First-principles data

- PbCPH6Br3 in Pm: r2SCAN+rVV10 theoretical direct gap E<sub>g</sub>^dir 2.16 eV, theoretical E<sub>g</sub> (with SOC) 1.00 eV
- Ir5 Nb4 W1 in P4/mmm: r²SCAN N(E<sub>F</sub>) including spin-orbit coupling 0.75 per eV per atom, cohesive energy including spin-orbit coupling 7.02 eV per atom
- SrMgSn2 in P4/mmm: r²SCAN ratio of absorption cross-section to particle volume for a small sphere suspended in water at wavelengths of 400 to 700 nm 19 μm²/μm³, ratio of absorption cross-section to particle volume for a small sphere suspended in water at wavelengths of 700 to 1350 nm 3.7 μm²/μm³
- Ga6 Sn1 Zn1 in P-1: r²SCAN interband contribution to ε<sub>2</sub> at 3 eV 11, interband contribution to ε<sub>2</sub> at 5 eV 1.8
- orthorhombic langbeinite-type Tl<sub>2</sub>Cd<sub>2</sub>(SO<sub>4</sub>)<sub>3</sub>: r²SCAN average Bader charge of Tl 0.87 e, average Bader charge of Cd 1.51 e, average Bader charge of S 4.08 e, average Bader charge of O -1.42 e
- C<sub>10</sub>H<sub>10</sub>O<sub>2</sub> in P-1: r2SCAN+rVV10 E<sub>form</sub> -0.20 eV per atom
- C<sub>9</sub>H<sub>12</sub>N<sub>2</sub>O in P2<sub>1</sub>: r2SCAN+rVV10 theoretical direct gap E<sub>g</sub>^dir 3.06 eV
- Cs2PmTbO4 in P2/m: r²SCAN splitting of the top two valence bands 0.00 eV